Calculated properties

At the r²SCAN+rVV10 level, HfCp(NMe2)3 adsorbed on bare α-quartz SiO2(0001), closed by siloxane bridges (undissociated, 0.70 molecules/nm²) shows an adsorption-induced deformation energy of the surface of 0.01 eV, a ΔE_def of the adsorbate of 0.07 eV, an interaction energy (E_int) of the distorted fragments, adsorbate and surface of -0.71 eV and an adsorption energy contribution from nonlocal vdW correlation of -0.55 eV.